First-principles data

gas-phase reaction ScCl3(PMe3) → ScCl3 + PMe3 by PBE0-D3(BJ) (remark: not checked against measurements) -> bond dissociation energy at 298 K (as an enthalpy) 158.0 kJ mol⁻¹, ΔS of reaction at T = 298 K and p = 1 bar 156 J/(mol K)
gas-phase reaction Ni(allyl)(hfac) → Ni(hfac) + allyl, hfac: hexafluoroacetylacetonato by ωB97M(2)//PBE0-D3(BJ) (remark: not checked against measurements; far from the other functionals) -> bond dissociation energy at 298 K (as an enthalpy) 328.1 kJ mol⁻¹
gas-phase reaction TaCl3(NH2)2 → TaCl2(NH2)2 + Cl by PBE0-D3(BJ) -> bond dissociation energy at 298 K (as an enthalpy) 388.9 kJ mol⁻¹, ΔS of reaction at T = 298 K and p = 1 bar 148 J/(mol K)
gas-phase reaction Al(triaz)3 → Al(triaz)2 + triaz, triaz: 1,3-diisopropyltriazenido by ωB97M(2)//PBE0-D3(BJ) (remark: not checked against measurements) -> bond dissociation energy at 298 K (as an enthalpy) 458.0 kJ mol⁻¹
gas-phase reaction ZnCl(SH) → ZnCl + SH by PBE0-D3(BJ) (remark: not checked against measurements) -> bond dissociation energy at 298 K (as an enthalpy) 342.0 kJ mol⁻¹, ΔS of reaction at T = 298 K and p = 1 bar 136 J/(mol K)
the gas-phase reaction GaCl2(OSiH3) → GaCl(OSiH3) + Cl by ωB97M-V//PBE0-D3(BJ) (remark: not checked against measurements) -> bond dissociation energy at 298 K (as an enthalpy) 406.3 kJ mol⁻¹, Gibbs free energy of reaction at 298 K and 1 bar 367 kJ mol⁻¹, Gibbs free energy of reaction at 500 K and 1 bar 339 kJ mol⁻¹, Gibbs free energy of reaction at 700 K and 1 bar 312 kJ mol⁻¹
gas-phase reaction InCl3(NHMe2) → InCl3 + HNMe2 by CCSD(T)//PBE0-D3(BJ) -> bond dissociation energy at 298 K (as an enthalpy) 149.1 kJ mol⁻¹
gas-phase reaction TaF4(OH) → TaF4 + OH by ωB97M(2)//PBE0-D3(BJ) (remark: not checked against measurements) -> bond dissociation energy at 298 K (as an enthalpy) 485.3 kJ mol⁻¹